Q: What does rev-vdW-DF2 give for c-C(CH2CH2)CHCHCHCH/Ru(10-11)?
A: The d(C_ads–Ru_surf), shortest is 2.15 Å, the d(H_ads–Ru_surf), shortest is 1.99 Å, the intramolecular C–H bond length of the adsorbed species is 1.15 Å and the longest carbon-carbon bond length in the adsorbate is 1.53 Å.